TlCeTeS in R3m / r²SCAN+rVV10 / calculated lowest direct bandgap: 0.87 eV / calculated E_gap with SO coupling: 0.78 eV
AgCrF6 in P-1 / HSE06 / calculated lowest direct bandgap: 2.57 eV
Cu2O in Cmcm / HSE06 / calculated lowest direct bandgap: 2.41 eV / calculated E_gap with SO coupling: 1.89 eV [experiment: Cu2O (Pn-3m): band gap 2.2 eV (0 K); Cu2O (cubic): band gap 2.17 eV (0 K, direct)]
Ca3Rh2(SeO3)6 in R-3c / HSE06 / calculated lowest direct bandgap: 3.63 eV / calculated E_gap with SO coupling: 3.59 eV
Y2CuP2O in C2/m / HSE06 / calculated lowest direct bandgap: 0.49 eV / calculated E_gap with SO coupling: 0.39 eV / calculated direct gap E_g,dir with spin-orbit coupling included: 0.49 eV
Rb3AlP2 in Ibam / HSE06 / calculated lowest direct bandgap: 1.29 eV / calculated E_gap with SO coupling: 1.29 eV
C12H24INaO6 in R-3 / r²SCAN+rVV10 / calculated lowest direct bandgap: 4.92 eV / calculated E_gap with SO coupling: 4.64 eV
chromyl fluoride in P2_1/c / GW (G₀W₀@r²SCAN) / calculated lowest direct bandgap: 5.51 eV / renormalisation factor Z at the valence-band maximum: 0.73 / Z factor at the conduction band edge: 0.74